When a surface O atom (bonded to Si, and to Si of the adsorbate; 0.1 Å above the adsorbate-free surface's top heavy atom) beside the adsorbed product of the step O-SiH(NMe2)2* → O-SiH2(NMe2)* + MeN=CH2 (earlier: SiH(NMe2)3 binds at O-H and loses NMe2 as HNMe2) on α-cristobalite SiO2(101) with 4.9 single silanols per nm² (coverage 0.61 per nm²) is calculated with r²SCAN ΔSCF on r²SCAN+rVV10 geometries (remark: its lab check passed, but had no case like this; the product may have lower forms), the O 1s binding energy (referenced to the vacuum level of the adsorbate-free surface, calibrated to one measured line) is 538.04 eV, the O 1s core-level shift with respect to the substrate line is 0.07 eV, the O 1s initial-state shift vs. the substrate line is 0.05 eV and the core-hole screening contribution to the O 1s BE shift relative to the substrate signal is 0.02 eV.